Computed values

crystal & space group & system & functional & result \\
\hline
Ge & Fd$\bar{3}$m & ordered alloy with Si substituting for 1 of 2 Ge atoms, GeSi (F$\bar{4}$3m), uncharged cell, pure shear stress on (111) along [11$\bar{2}$], other stresses zero & r2SCAN & shortest Ge-Si distance (among the unstrained crystal's neighbours, at the highest stress) 2.38 Å; longest Ge-Si distance (among the unstrained crystal's neighbours, at the highest stress) 2.46 Å \\
gaseous Ge(SiH3)4⁺ & - & doublet, cation of: tetrakis(silyl)germane & ωB97X-D3(BJ) & shortest Ge-Si distance (center to ligand) 2.377 Å; longest Ge-Si distance (center to ligand) 2.465 Å; smallest Si-Ge-Si angle 76 degrees; largest Si-Ge-Si angle 125 degrees \\